Simulation summary

Pt3 Rh2 Se10 [P-3m1, trigonal]; HSE06; theoretical band gap with SOC: 0.00 eV
Cs1 F6 Pd1 Tl1 [Imma, orthorhombic]; r2SCAN; theoretical band gap with SOC: 0.00 eV